At the HSE06 level, the ordered SiSe₁.₅S₀.₅ (100) surface in Cm, monoclinic (2 Se termination above 2 Si, from the bulk band edges) shows a VBM depth below vacuum of 6.18 eV. According to HSE06, the Ag1 In1 S1 Te1 (110) surface in Cc, monoclinic (Ag termination above Te, from the bulk band edges) has a VBM depth below vacuum of 5.76 eV. According to HSE06, the Ba3 I2 S4 (001) surface in C2/c, monoclinic (a half layer of S termination above I, S, 3 Ba, S, I and 2 S, from the bulk band edges) has a VBM depth below vacuum of 6.39 eV. At the r²SCAN level, the Mg1 Ni4 O9 (010) surface in P2/c, monoclinic (2 O termination above 2 O and Mg, from the bulk band edges) shows a VBM depth below vacuum of 5.80 eV. At the HSE06 level, the Ca1 F6 Zn2 (101̄0) surface in P3̄1m, trigonal (a half layer of CaF₂ termination above Zn, from the bulk band edges) shows a VBM depth below vacuum of 9.46 eV. According to HSE06, the (11-1) surface of LuYO3 in C2 (ending in O over YO, O and 2 Y, from the bulk band edges) has a VBM depth below vacuum of 5.89 eV. At the r²SCAN+rVV10 level, the As2 Ba3 P4 Sr3 (101̄0) surface in P6̄2m, hexagonal (Ba termination above 2 P, from the bulk band edges) shows a VBM depth below vacuum of 2.68 eV. At the HSE06 level, the scandium(III) sulfide (010) surface in Fddd, orthorhombic (Sc₂S₃ termination above Sc₂S₃, from the bulk band edges) shows a VBM depth below vacuum of 6.14 eV. At the HSE06 level, the Ca1 O2 Zn1 (001) surface in Pnma, orthorhombic (O termination above Zn, from the bulk band edges) shows a VBM depth below vacuum of 7.83 eV. According to r²SCAN, the Cu1 S1 Sc1 Sr1 Te2 (130) surface in Cmcm, orthorhombic (Cu termination above SrS, from the bulk band edges) has a VBM depth below vacuum of 4.28 eV. According to HSE06, the iron(III) tantalate (001) surface in P2/c, monoclinic (2 O termination above FeTa, from the bulk band edges) has a VBM depth below vacuum of 8.09 eV. At the HSE06 level, the Al1 Cs3 Ge2 O7 (110) surface in C2/c, monoclinic (a half layer of Cs₄O₂ termination above Ge, from the bulk band edges) shows a VBM depth below vacuum of 4.88 eV.